Simulation summary

isolated system of one neutral neon atom and one neutral tin atom, pair energy minus the sum of the isolated-atom energies, lowest state found by scalar-relativistic PBE0 (remark: not checked against measurements) -> interaction energy (1.8 Å apart) 2.662 eV, interaction energy (2 Å apart) 1.219 eV, interaction energy (2.2 Å apart) 0.558 eV, interaction energy (2.4 Å apart) 0.248 eV, interaction energy (2.6 Å apart) 0.102 eV, interaction energy (2.8 Å apart) 0.035 eV
[Ce(C2H4NO2)(H2O)7]²⁺ + C2H4NO2⁻ = [Ce(C2H4NO2)2(H2O)5]⁺ + 2 H2O (aqueous), ligand, in any protonation state: glycinate by r²SCAN-D4/SMD//B3LYP-D4 with 12 explicit outer waters (remark: the same calculation in ωB97M-V/SMD missed its lab check; the method's mean absolute error on like measurements is 1.9 log units; Ce's f orbital was held fixed, which can move it by several kJ/mol) -> log10 of the binding constant at 25 °C 1.2
gas-phase reaction B(iBu)3 → B(iBu)2 + iBu by CCSD(T)//PBE0-D3(BJ) (remark: not checked against measurements) -> bond dissociation enthalpy at 298 K 415.6 kJ/mol
gas-phase dissociative electron attachment e⁻ + LaCl2(OMe) → LaCl(OMe)⁻ + Cl by CCSD(T)//ωB97X-D3(BJ) (remark: not checked against measurements) -> thermochemical threshold energy at 0 K 4.16 eV
glassy InGaZnO4, O atom (bonded to 3 Ga and 1 Zn; 3.44 Å from the defect) at interstitial H (charge -1; as H on metal; nearest metals Zn at 1.6 Å, Zn at 1.7 Å, In at 3.2 Å, In at 3.2 Å and Ga at 3.3 Å) by DFT-r2SCAN (remark: not checked against measurements; a learned potential made the glass; usually not the lowest form at this charge; without the cell's charged background, about 0.2 eV higher per unit of positive charge; with the core hole its sign may differ) -> initial-state O 1s binding-energy shift (relative to its element's mean in the defect-free film) 0.65 eV, initial-state O 1s binding-energy shift (relative to the same atom without the defect) 0.04 eV
the gas-phase dissociative electron attachment e⁻ + SnHMe3 → SnMe3 + H⁻ by B2GP-PLYP-D3(BJ)//ωB97X-D3(BJ) (remark: not checked against measurements) -> thermochemical threshold energy at 0 K 2.65 eV
a-SiO2 with an OH site density of 4.1 sites/nm², reaction Ru(PhEt)(Et-chd) → Ru(PhEt)* + Et-chd (Ru(PhEt)(Et-chd) = (1-ethyl-1,4-cyclohexadiene)(ethylbenzene)ruthenium) at a full inhibitor layer of (dimethylamino)trimethylsilane (bound by SiMe3(NMe2) + H* → SiC3H9* + C2H7N; 2.8 per nm²), less one molecule per cell,, in-plane cell area 1.45 nm², pressure of the gas 10 Pa by transition-state theory on optB88-vdW//r²SCAN+rVV10 (remark: not checked against measurements; from a constrained structure, not a true saddle; one patch of a glass that a learned potential made; the constraint may raise the top; the slab has a lower form; the top is only rough; with estimated vibrations) -> log10 of the rate constant of the reaction from the adsorbed state in s⁻¹ (250 °C) -16.3
Cu-doped Σ9 (114)[1-10] symmetric tilt grain boundary in bcc Mo, 1 solute atom per 0.84 nm² by RPBE (remark: only its sign in r2SCAN was checked against measurements) -> Rice-Wang change in the work of separation per solute atom (negative if embrittling) (solute left where the cleavage finds it) -0.63 eV
the reaction CHNH* → CH* + NH* on N/Ti-terminated TiN(100) by r²SCAN+rVV10//rev-vdW-DF2 (remark: not checked against measurements) -> reaction energy (each species adsorbed separately) 1.07 eV
otherwise H-covered Si(001)-2×1, reaction BH2* + H* → BH* + H2(g) (elimination from an adsorbed fragment; the group's H leaves with the other site's H) at the two atoms of one dimer (Ge-BH2 and Ge-H), 2.36 nm² cell by rev-vdW-DF2//r²SCAN+rVV10 (remark: not checked against measurements; other bonds change too; the surface rearranged as it relaxed) -> desorption energy of the gaseous product 0.03 eV
amorphous In-Ga oxide (In:Ga = 1:5), Ga atom (bonded to 5 O; to 4 O without the defect; 3.09 Å from the defect) at an O vacancy holding one H (charge -1; as H on metal; the missing O was bonded to 3 Ga; nearest metals Ga at 2.1 Å, Ga at 2.2 Å, Ga at 2.3 Å, Ga at 3.1 Å and Ga at 3.7 Å) by LAK on r²SCAN geometries (remark: such values missed their lab check; a learned potential made the glass; metals trap two of the electrons, and in HSE06 such forms are almost never as stable as charge +1; includes a lasting rearrangement of the glass) -> quadrupole coupling C_Q of ⁷¹Ga 9.5 MHz
CH3NCNCH3 adsorbate on Si-terminated CoSi2(111) bearing 5.4 Cl atoms nm⁻², lateral cell area: 1.12 nm² by rev-vdW-DF2 (remark: this method missed its lab check on clean surfaces; the surface itself rearranges; the layer has a lower arrangement that the search missed) -> adsorption energy (negative if bound) -3.32 eV, change in adsorption energy from the clean surface (positive if weaker) -0.88 eV